Ti4Co5Al [P4/mmm]
functional: PBEsol+DMFT
largest paramagnetic-state d-shell local moment at long times: 0.453 μ_B
maximum instantaneous local moment of a d shell: 1.620 μ_B
quasiparticle mass enhancement factor m*/mb: 1.581

V3B4 [Immm], [001] axis strained by +3%, remaining dimensions unchanged
functional: r2SCAN+rVV10
mean density of states in a window of roughly ±0.2 eV centred on EF: 0.404 states/eV per atom

MnNi2In3 [P4/mmm]
functional: HSE06
net magnetization: 0.00 μB per atom

WCo8 [I4/mmm]
functional: MACE-MPA-0 (machine-learned potential)
remark: without LO-TO splitting
highest optical phonon frequency at Γ: 242 cm-1

Pt3S2Te2Se2, isolated sheet, strained +2% along both in-plane axes
functional: PET-OMAD-S+D3(BJ) (machine-learned potential)
energy difference ΔE with respect to the unstrained lattice: 6.421 meV/atom
mean in-plane 2D stress (positive = tensile): 1.299 N/m

Pb2Sn2Se3Te [Amm2]
functional: HSE06
calculated lowest direct bandgap: 0.937 eV

Fe2Pt3Co2 [C2/m]
functional: HSE06
remark: doubtful: the cell isn't fully relaxed
E_form: -0.40 eV per atom

Ag2Sb2SeS5 [Cm], at 6 GPa
functional: LDA
mean density of states in a window of roughly ±0.2 eV centred on EF: 0.520 states/eV per atom